DFT results

Within r²SCAN on r²SCAN+rVV10 geometries, a surface Ru atom (bonded to H and 9 Ru; level with the adsorbate-free surface's top heavy atom; one of 4 alike) beside reacted SiH3 (split into SiH (on Ru) and 2 × H (on Ru)) on pristine Ru(0001) (areal coverage of 0.99 per square nanometer) (remark: other products may be lower) is found to have a ground-state QTAIM charge of Ru of 0.01 e and a Bader charge on Ru in the core-hole state, including the charge of the hole of -0.28 e.